clean molybdenum (110) surface, full inhibitor layer of p-toluidine (bound by toluidine → C7H8N* + ½ H2), 1.54 nm² cell, 2.0 molecules per nm² by r2SCAN+rVV10 -> mean surface-adsorbate C-Mo bond length 2.43 Å, mean surface-adsorbate N-Mo bond length 2.27 Å, average Bader partial charge of the largest surface-bound fragment of a molecule -1.54 e, inhibitor-induced change in the dipole moment of the cell, relative to the uninhibited surface, positive if its positive end points away from the surface 1.73 e Å
fluorinated rutile SnO2(110), with 4.7 terminal F and 4.7 bridging F per nm², after replacing 2.3 O per nm² by 2 F each, removal of one surface atom as SnF4(g), 1.29 nm² cell by RPBE//r2SCAN+rVV10 (remark: not checked against measurements; a rebuilt layer, which a real surface needn't reach; an upper bound; sensitive to the slab's thickness) -> ΔE_removal at the most favorable site found, with any ligands drawn from the surface 0.84 eV
hafnon (HfSiO4), P substituting for Si, charge 0, spin 1/2, about C2 symmetry, nucleus: Hf with 8 O at 2.11 to 2.27 Å, 3.5 Å from the atom with the most spin, mean of 2 alike by DD-PBE0 on HSE06 geometries (remark: this charge is never the stable one; the isotropic part lacks core polarization) -> isotropic component of the ¹⁷⁷Hf hyperfine tensor -6.54 MHz, axial part (A∥ − A_iso)/2 of the ¹⁷⁷Hf hyperfine tensor 0.31 MHz
gaseous Pd(allyl)F⁻, doublet, anion of: (allyl)fluoropalladium by ωB97X-D3(BJ) -> Hirshfeld charge q(Pd) 0.34 e, q_Hirshfeld(allyl) -0.71 e, Hirshfeld charge q(F) -0.64 e, Hirshfeld spin on Pd 0.58, Hirshfeld spin population on the allyl ligand 0.38, Hirshfeld spin on F 0.04
a-InGaZnO4 (low density, 4.75 g/cc), O atom (bonded to 1 In and 2 Ga at 1.81 to 2.18 Å), defect-free, quenched sample 8 by DFT-r2SCAN (remark: such values missed their lab check; a learned potential made the glass) -> nuclear quadrupole coupling constant C_Q of ¹⁷O 5.84 MHz, quadrupolar asymmetry parameter ηQ 0.54
gas-phase dissociation MnCp(NH2)⁺ → Mn(NH2) + Cp⁺ by ωB97M-V//ωB97X-D3(BJ) (remark: not checked against measurements; a ground state's spin is unsure) -> E_diss at 0 K 4.50 eV
unimolecular decomposition of GeCl2(NH2)(g) to GeCl(NH2)(g) and Cl(g) by ωB97M-V//ωB97X-D3(BJ) (remark: not checked against measurements) -> bond dissociation energy at 0 K 1.88 eV
model native oxide of Cu: Cu2O(100), bridging OH coverage 5.6 per nm², reaction butanal → C4H7O* + H* (as an enolate), 1.43 nm² cell by r2SCAN+rVV10 -> Bader atomic charge of the Cu atom taking part in the reaction, at the transition state 0.64 e, Bader atomic charge of the C atom taking part in the reaction, at the transition state -0.17 e, Bader atomic charge of the H atom taking part in the reaction, at the transition state 0.59 e